bare Ru(0001), surface Ru atom (bonded to 9 Ru, and to F of the adsorbate; level with the adsorbate-free surface's top heavy atom; one of 3 alike) beside intact adsorbed TiF4, coverage 0.99 per nm² by r2SCAN on r2SCAN+rVV10 geometries -> initial-state Bader charge of Ru (no core hole) 0.16 e, Q_Bader of Ru (final state, incl. core-hole charge) -0.12 e